Simulation summary

formula & system & theory & remark & result \\
\hline
hydroxylated α-cristobalite SiO$_2$(101) with 4.9 single silanols per nm² & reaction O-Hf(C5H5)(NMe2)(OH)* + H2O → O-Hf(C5H5)(OH)2* + HNMe2 (co-reactant's ligand exchange; following O-H* + HfCp(NMe2)3 → O-Hf(C5H5)(NMe2)2* + HNMe2 and then O-Hf(C5H5)(NMe2)2* + H2O → O-Hf(C5H5)(NMe2)(OH)* + HNMe2; the grafted Hf is bonded to one O of the surface), 1.63 nm² slab cell & ωB97M-V//r2SCAN+rVV10 & r2SCAN+rVV10 missed its lab check on barriers & surface reaction barrier from the adsorbed reactant, E$_{act}$ 0.28 eV; TS energy vs. separated reactants -0.38 eV; reverse reaction barrier relative to the adsorbed product state 1.01 eV; maximum uphill energy along the full pathway through desorption, from any state to any later one 0.84 eV \\
Si(100)-(2×1) with two H per dimer, one on each dimer atom & reaction Si-H* + hexyne → Si-(hexyne·H)* (hexyne = 3-hexyne), lateral cell area: 1.18 nm² & rev-vdW-DF2//r2SCAN+rVV10 & r2SCAN+rVV10 missed its lab check on barriers; a higher saddle may lie on the way; an unconfirmed saddle & E$_{TS}$ − E$_{IS}$, with the adsorbed state as initial state (IS) 1.12 eV; apparent activation energy relative to the separated reactants 0.75 eV \\